First-principles data

According to r2SCAN+rVV10, a C atom (bonded to 2 H and 2 C; one of 2 alike) of intact adsorbed BuNH2 on dried amorphous SiO2 surface with strained, exposed Si and a free OH density of 1.4 nm⁻² (coverage 0.69 per nm²) (remark: one small patch, and a learned potential made the glass; the surface is metastable, as it has a lower form) has a shortest C-H bond distance of 1.09 Å, a largest bonded C–H distance of 1.10 Å, a minimum C–C bond length of 1.52 Å, a longest C–C bond length of 1.53 Å and a vertical distance above the highest heavy atom of the adsorbate-free surface of 0.6 Å.